| crystal | symmetry | system | theory | remark | result |
|---|---|---|---|---|---|
| cubic trinickel silicide (Ni₃Si) | Pm3̄m | Si randomly substituted for Ni, 5.8 per 100 lattice sites, or 8% of the Ni sites | GGA-PBEsol | - | RMS atomic displacement from lattice sites 0.12 Å; largest principal strain against the perfect crystal at equal volume (in any cell, uncertain by up to 2 points) 0.7 % |
| the reactant complex of the gas-phase oxidative addition Ir(C2H4)Cp + SiH2Cl2 → Ir(SiH2Cl)(C2H4)CpCl | - | singlet | ωB97X-D3(BJ) | - | relative entropy at 298 K and 1 bar (vs. separated reactants) -176.5 J/(mol K); sum of Hirshfeld charges on the atoms of the first reactant -0.15 e |
| hydroxylated m-HfO₂(1̄11) with terminal and bridging OH coverages of 2.3 and 2.3 nm⁻² | - | C atom (bonded to H and 2 C; one of 5 alike) of intact adsorbed SiPh(OMe)3, coverage 0.76 per nm² | PBEsol ΔSCF on r2SCAN+rVV10 geometries | its lab check passed, but had no case like this | C 1s core-level binding energy (CLBE, from the surface's pre-adsorption vacuum level, aligned to one measured peak) 289.43 eV |
| bare amorphous InGaZnO4 | - | Cl atom (bonded to Cl, and to O of the surface) of intact adsorbed Cl2, coverage 0.86 per nm² | r2SCAN ΔSCF on r2SCAN+rVV10 geometries | not checked against measurements; one small patch, and a learned potential made the glass; partly dissociated, with a bond stretched by over 18%; at best metastable, as a reacted form is lower | Cl 2p3/2 initial-state shift vs Cl bound to Cl in gaseous Cl₂ 0.81 eV |
| bare (110) face of molybdenum | - | reaction [O]* + MoCp2H2 → H* + [O]MoH(C5H5)2 (MoCp2H2 = bis(cyclopentadienyl)dihydridomolybdenum) at a full inhibitor layer of acetic acid (bound by AcOH → C2H3O* + O* + ½ H2; 3.9 per nm²), less one molecule per cell,, 1.54 nm² cell, gas at 10 Pa | transition-state theory on rev-vdW-DF2//r2SCAN+rVV10 | not checked against measurements; a spectator ligand has slipped on or left its metal; from a constrained structure, not a true saddle; with estimated vibrations | decadic logarithm of the rate coefficient in s⁻¹ for reaction out of the adsorbed state at 250 °C 9.7 |
| gas-phase pre-insertion complex of CuCl and SiH₂ leading to Cu(SiH₂Cl) | - | singlet | PBE0-D3(BJ)//ωB97X-D3(BJ) | not checked against measurements | relative enthalpy ΔH at 298 K (isolated reactants taken as zero) -197.7 kJ mol⁻¹ |
| α-quartz silica | - | As-H pair (As_Si–Hᵢ), charge -1, spin 1/2, about C1 symmetry, nucleus: O with 1 Si at 1.58 Å and 1 As at 1.98 Å, 1.98 Å from the atom with the most spin | PBEsol on HSE06 geometries | this charge is never the stable one | ¹⁷O Fermi contact term -55.7 MHz; ¹⁷O axial hyperfine parameter b with A∥ = a + 2b -7.89 MHz; oxygen-17 quadrupole coupling constant (QCC) 3.41 MHz; Voronoi spin population of the atom 0.059 electrons |
| In-Ga-Zn oxide (amorphous, 4:1:1 metal atomic ratio) | - | In atom (with a share of the trapped electrons; neighbours O at 2.18, 2.21, 2.27 and 2.55 Å; nearest metal In at 2.73 Å; 3.71 Å from the defect) at an O vacancy holding one H (charge -1; as H on metal; the missing O was bonded to 3 In and 1 Zn; nearest metals Zn at 1.6 Å, In at 2.1 Å, In at 2.2 Å, In at 3.6 Å and In at 3.7 Å) | HSE06 ΔSCF on r2SCAN geometries | not checked against measurements; a learned potential made the glass; it may ionize in a larger cell; metals trap two of the electrons, and in HSE06 such forms are almost never as stable as charge +1; includes a lasting rearrangement of the glass; without the cell's charged background, about 0.2 eV higher per unit of positive charge | In 3d core-level binding energy shift relative to the In average in the defect-free film -0.21 eV |
| AlMe2Cl adsorbed on bare diamond(100), with symmetric dimers (2×1) | - | coverage 0.99 per nm², reacted: split into AlCH2Cl (on C), CH3 (on C) and H (on C), 1 Al-C and 1 C-H bonds opened | RPBE-D3//r2SCAN+rVV10 | the same calculation in r2SCAN+rVV10 missed its lab check; counts from the monomer, though the vapour can be largely dimers; other products may be lower | adsorption energy of the reacted state relative to the gas-phase molecule (negative if exothermic) -6.33 eV |
| reaction of InCl₃ with SiH₂Cl₂ to form In(SiHCl₂)Cl₂ and HCl in the gas phase | - | - | PW6B95-D3(BJ)//ωB97X-D3(BJ) | not checked against measurements | enthalpy of the singlet transition state relative to the separated reactants at 298 K 146.7 kJ mol⁻¹ |
| amorphous Al₂O₃ with 7.2 OH per 100 Å² of surface | - | reaction AlMe3 → AlMe2* + Me* (AlMe3 = trimethylaluminium) at a full inhibitor layer of aniline (bound by aniline + OH* → C6H6N* + H2O; 4.5 per nm²), less one molecule per cell,, 1.11 nm² cell | HSE06-D3(BJ)//r2SCAN+rVV10 | not checked against measurements; one patch of a glass that a learned potential made; the slab has a lower form | transition-state energy relative to the separated reactants -0.57 eV; reaction barrier from the adsorbed state 0.42 eV; shift of the transition-state energy by the inhibitor, inhibited less uninhibited surface, each at its best site 0.76 eV; reaction energy to the adsorbed products, relative to the separated reactants -1.22 eV |
| gas-phase reaction Al(MeCp)(CH3)2 → Al(CH3)2 + MeCp | - | - | a collision-limit estimate on ωB97M-V//PBE0-D3(BJ) with Lindemann falloff | not checked against measurements | log10(k_max / s⁻¹) at 300 °C in 100 Pa N₂, with k_max an upper bound on the rate constant -11.1 |
| the gas-phase reaction MoF6 + Si(NH2)(OSiH3)3 → Mo(NHSi(OSiH3)3)F5 + HF | - | second reactant: a molecular model of an amino group on oxide; surface modeled: silicon oxynitride | ωB97M-V//ωB97X-D3(BJ) | not checked against measurements | enthalpy of the singlet transition state relative to the separated reactants at 298 K 61.6 kJ mol⁻¹ |
| polar orthorhombic (Pca21) Hf0.5Zr0.5O2 with Ti on 6.25% of the cation sites | - | (111) film at +3% biaxial strain, one quasi-random Hf15Zr15Ti2O64 cell | r2SCAN+rVV10 | - | effective coordination of O atoms 3.2; mean bond distance of O to its bonded neighbours 2.124 Å |
| gaseous Nb(NtBu)F | - | name: (tert-butylimido)fluoroniobium | ωB97X-D3(BJ) | - | net Hirshfeld charge on the Nb atom 0.59 e; Hirshfeld charge of the tert-butylimido group -0.27 e; net Hirshfeld charge on the F atom -0.32 e; net Hirshfeld spin population at the Nb site 1.98; spin population on the N-t-Bu fragment from Hirshfeld analysis -0.02; net Hirshfeld spin population at the F site 0.04 |
| wurtzite aluminum nitride | P6₃mc | As replacing Al, charge +2, no free-carrier scattering, 1e20 defects/cm³, 300 K, relaxation-time approximation | HSE06 (partly with r2SCAN force constants) + T-matrix and Boltzmann transport | the same calculation in r2SCAN missed its lab check on dopants that give free carriers; the defect's scattering is probably a little low | phonon frequency at 50% cumulative lattice thermal conductivity 3.5 THz; phonon mean free path at 50% cumulative thermal conductivity 450 nm |
| 0.25 ML O(fcc)/Ir(111)-(2×2) | - | F atom (bonded to C, and to Ir of the surface) of intact adsorbed hexafluorobutadiene, coverage 0.98 per nm² | RPBE ΔSCF on r2SCAN+rVV10 geometries | its lab check passed, but had no case like this; at best metastable, as a reacted form is lower; a bond of the surface opens | F 1s core-level binding energy (CLBE, Fermi-level reference, aligned to one measured peak) 684.85 eV |
| dichloro(tetramethylethylenediamine)cobalt adsorbed on bare Cu(111) | - | coverage 1.14 per nm², intact | r2SCAN+rVV10 | partly dissociated, with a bond stretched by over 18%; at best metastable, as a reacted form is lower in r2SCAN+rVV10 | surface distortion energy 0.16 eV; distortion energy of the adsorbate, E_dist,ads 1.55 eV; interaction energy (E_int) of the distorted fragments, adsorbate and surface -3.45 eV; non-local van der Waals contribution to the adsorption energy -1.02 eV |
| wurtzite indium nitride | - | P replacing In, charge +2, no free-carrier scattering, 1e20 defects/cm³, 300 K, relaxation-time approximation | r2SCAN + T-matrix and Boltzmann transport | this method missed its lab check on dopants that give free carriers; the defect's scattering is probably a little low | phonon frequency at 50% cumulative lattice thermal conductivity 1.5 THz; phonon mean free path at 50% cumulative thermal conductivity 480 nm |
| beta-silicon nitride | - | O-vacancy pair (O_N–V_N), charge -1, spin 1/2, on the N site with 3 Si at a mean 1.73 Å and the N site with 3 Si at a mean 1.74 Å, about Cs symmetry, nucleus: Si with 4 N at 1.72 to 1.75 Å, 3.14 Å from the atom with the most spin, mean of 2 alike | PBEsol on HSE06 geometries | the isotropic part lacks core polarization | A_iso(²⁹Si) -14.8 MHz; b(²⁹Si) (A∥ = a + 2b) -0.98 MHz |
| amorphous In-Ga-Zn oxide (In:Ga:Zn = 2:3:1) | - | O atom (bonded to 3 In; 3.57 Å from the defect) at an O vacancy (charge 0; the missing O was bonded to 1 In and 2 Ga; nearest metals Ga at 1.5 Å, Ga at 1.5 Å, In at 2.3 Å, Ga at 2.7 Å and Ga at 3.5 Å) | LAK on r2SCAN geometries | such values missed their lab check; a learned potential made the glass | oxygen-17 quadrupolar coupling C_Q 3.17 MHz |
| gaseous BH2OC(CH3)(CHC(CH3)(O)) | - | - | PBE0-D3(BJ) | - | shortest B-H distance 1.200 Å; length of the longest B-H bond 1.21 Å; B–O distance 1.53 Å; C–O distance 1.27 Å; shortest C–C bond 1.390 Å; longest C-C bond length 1.49 Å |
| gas-phase electron-impact dissociative ionization e + SiH(OH)₃ → SiH(OH)₂⁺ + OH + 2e | - | - | B2GP-PLYP-D3(BJ)//ωB97X-D3(BJ) | not checked against measurements | thermodynamic threshold (T = 0 K) 12.53 eV |
| O vacancy capturing one H in amorphous In-Ga-O (In:Ga = 1:2) | - | 24 sampled sites that can trap electrons, Fermi level at the conduction band minimum | DD-PBE0 | a learned potential made the glass; not checked against measurements | percentage of sites favoring the +1 charge state energetically 67 %; percentage of sites favoring the -1 charge state energetically 33 % |